Simulation summary

O6 Rh1 Sc1 Sr3 [R-3c, No. 167], Sr(3d) photoemission peak, reference: strontium, in space group 225 by r2SCAN → core-electron binding energy (CEBE) measured from the VB top 132.23 eV, XPS chemical shift -1.97 eV, initial-state shift -3.48 eV, final-state part of the XPS binding energy shift 1.51 eV
scheelite-type GdVO4, O(1s) photoemission peak by HSE06 → core-electron binding energy (CEBE) measured from the VB top 526.38 eV
wolframite-type NiMoO4, O(1s) photoemission peak, reference: IrO2, in space group 136 by r2SCAN → core-electron binding energy (CEBE) measured from the VB top 528.59 eV, XPS chemical shift -1.41 eV, initial-state shift -2.26 eV, final-state part of the XPS binding energy shift 0.85 eV
Ca3 Ge1 O1 [Pnma, No. 62], O(1s) photoemission peak by HSE06 → core-electron binding energy (CEBE) measured from the VB top 529.66 eV
Ag1 Ga1 Mg2 Te4 [I-42m, No. 121], Mg(2p3/2) photoemission peak by HSE06 → core-electron binding energy (CEBE) measured from the VB top 49.62 eV
NiAs-type BaO [P63/mmc], O 1s core level by HSE06 → core-electron binding energy (CEBE) measured from the VB top 525.70 eV
Sr2ScAlS5 [Cmc21], Sc 2p3/2 core level by HSE06 → core-electron binding energy (CEBE) measured from the VB top 398.95 eV
Ba2 Ca1 S3 [Immm, No. 71], Ca(2p) photoemission peak, reference: calcium, in space group 225 by r2SCAN → core-electron binding energy (CEBE) measured from the VB top 345.34 eV, XPS chemical shift -0.86 eV, initial-state shift -2.68 eV, final-state part of the XPS binding energy shift 1.82 eV